Computed values

AM05 predicts that CaRh3SiGe (space group P-6m2, hexagonal) has a volume of 16.4 Å³ per atom.